{"formula": "adsorbed TiBr4 on alpha-cristobalite SiO2(101), 4.9 single SiOH/nm²", "case": "coverage 0.61 per nm², intact", "xc": "HSE06-D3//r²SCAN+rVV10", "remark": "the same calculation in r2SCAN+rVV10 missed its lab check", "Ead (negative values indicate attraction to the surface) [eV]": -0.83}